Simulation summary

* Fe7Al3 (C2/m): DFT (r2SCAN) modulus of rigidity 59 GPa, modulus of elasticity 157 GPa
* Y2SiTe (R-3m): r2SCAN+rVV10 modulus of rigidity 42 GPa, modulus of elasticity 105 GPa
* Ca7Sb3N2 (I4/mmm): DFT (r2SCAN) modulus of rigidity 35 GPa, modulus of elasticity 86 GPa
* Zr3Au2Al (Fd-3m): DFT (r2SCAN) modulus of rigidity 45 GPa, modulus of elasticity 121 GPa